formula  symmetry  functional  result
L10 PdHg  -  DFT (r2SCAN)  Pd 4d contribution to N(E_F) in states per eV per Pd atom 0.15; Hg 5d contribution to N(E_F) in states per eV per Hg atom 0.015
Sc6IrGa5  Cmmm, No. 65  DFT (r2SCAN)  Sc 3d contribution to N(E_F) in states per eV per Sc atom 0.37; Ir 5d contribution to N(E_F) in states per eV per Ir atom 0.30; Ga 4s contribution to N(E_F) in states per eV per Ga atom 0.031; Ga 4p contribution to N(E_F) in states per eV per Ga atom 0.12